With SevenNet-l3i5+D3(BJ) (machine-learned potential), we obtain for Nb2O5 (niobium(V) oxide) in Pmmn a ΔH_f of -2.50 eV per atom. As measured, Nb2O5 (phase not stated) has a formation enthalpy of -1905 kJ/mol (298 K). With PW91, we obtain for ordered Ge0.5Si0.5O2 in Cmmm a ΔH_f of -2.09 eV per atom. With PBE, we obtain for zircon-type hafnium silicate a ΔH_f of -3.10 eV per atom. In experiments on HfSiO4 (I41/amd), the formation enthalpy is -2050.6 kJ/mol (hafnon (zircon structure), 298 K, drop solution calorimetry). With LDA, we obtain for cubic lead hafnate (remark: doubtful: it includes the strain energy of another functional's geometry) a ΔH_f of -2.94 eV per atom. Calculations on AuAg2I3 in Cmcm with PBEsol yield a ΔH_f of -0.23 eV per atom. Calculations on ordered NbSe0.75Te1.25 in P3m1 with rev-vdW-DF2 yield a ΔH_f of -0.59 eV per atom. With PBEsol, we obtain for LiCdF3 in Pm-3m a ΔH_f of -2.10 eV per atom. Calculations on Ga3AlB2N6 in Amm2 with rev-vdW-DF2 yield a ΔH_f of -0.49 eV per atom. With SevenNet-l3i5 (machine-learned potential), we obtain for Al5Co2MnPtNi in Pm a ΔH_f of -0.67 eV per atom. Calculations on SiO2 (silica) in Pccn with MACE-MPA-0 (machine-learned potential) yield a ΔH_f of -2.96 eV per atom. In the lab, SiO2 (α-tridymite) shows a formation enthalpy of -909.06 kJ/mol (298 K). Calculations on Ba2OS in R-3m with MACE-MPA-0 (machine-learned potential) yield a ΔH_f of -2.25 eV per atom. Calculations on CuTlF4 in R-3m with PBEsol yield a ΔH_f of -1.48 eV per atom.